Computed values

At the r2SCAN+U level, FeScMoO4 (Imma, no. 74) shows a cell volume per atom of 12.2 A^3/atom.
According to r2SCAN+U, by a search for non-collinear orders, Fe3InRh2O9 (R-3c, no. 167) has a net magnetic moment (non-collinear calculation) of 0.00 μB per formula unit.
At the HSE06+D3 level, ScSn2SbS6 (P1, no. 1) shows a calculated band gap of 1.43 eV.
According to r2SCAN+rVV10, LaYNi2Te5 (Cmcm, no. 63) has a heat of formation of -0.86 eV/atom.
At the r²SCAN level, MnCo3Ni3B3 (P63mc) shows a theoretical density of 7.83 g/cm^3, an atomisation energy per atom of 5.18 eV/atom and a DOS at the Fermi level of 0.59 per eV per atom.
At the r²SCAN level, Mn3Rh4O11H (P-6m2, no. 187) shows a cell volume per atom of 10.1 A^3/atom.
According to r²SCAN, TlBiTe2 (thallium bismuth ditelluride) (R-3m, no. 166) has a G of 19 GPa and a Young's modulus of 47 GPa.
At the r²SCAN level, KTa10W40Te10 (I4/m) shows a cell volume per atom of 20.1 A^3/atom.
At the diffusion Monte Carlo on cohesion (with LDA's fixed nodes) level, Si2O3S (P21, no. 4) shows an atomisation energy per atom calculated with diffusion QMC of 5.87 eV/atom.
According to r2SCAN+rVV10, LaTiSbS6 (Pmc21, no. 26) has a heat of formation of -1.22 eV/atom.
According to r²SCAN, Ca3O2 (Pmmn, no. 59) has a heat of formation of -2.53 eV/atom.
According to r2SCAN+U, CuPdO2 (I41/amd) has a calculated band gap of 0.79 eV.